Simulation summary

| Formula | Symmetry | System | Method | Result |
|---|---|---|---|---|
| AlCu | P21/m | - | GGA-PBEsol | density of states within about 0.2 eV of the Fermi energy 0.206 states/eV per atom |
| LiAg2Tl | I4/mmm | on the lattice of LiPd2Tl | GGA-PBE | density of states within about 0.2 eV of the Fermi energy 0.268 states/eV per atom; average vF 12.41 10⁵ m/s |